First-principles data

| Formula | Case | Theory | Remark | Apparent reaction barrier measured from the isolated neutral dangling bond and gaseous H₂S [eV] |
|---|---|---|---|---|
| Si dangling bond backed by two O and one Si near the SiO₂/Si(110) interface | 1.4 Å into the amorphous SiO2 from interface 1, total charge 0, reaction: among the atoms of Si• + H2S, a step that breaks S-H and forms Si-H | HISS | one path at one site in one model; a more direct path may be much lower; not checked against measurements | 0.96 |